With r2SCAN, we obtain for cubic CoSi<sub>2</sub> [Fm-3m] (fluorite-type structure, under a constant hydrostatic pressure of 4 GPa, in shear on (001) along [110], other stresses relaxed, stress and strain counted from the hydrostatic state) (remark: the structure may change to another form before the highest stress; past the first instability in r2SCAN) a shortest Co–Si bond length at peak stress among bonds present in the unstrained crystal of 2.17 Å, a longest Co-Si distance at maximum stress among pairs that are neighbours in the undeformed lattice of 2.64 Å, a shortest interatomic distance d(Si–Si) at the highest stress for pairs that were neighbours before straining of 2.39 Å and a maximum Si-Si distance at maximum stress among pairs that are neighbors at zero strain of 3.04 Å.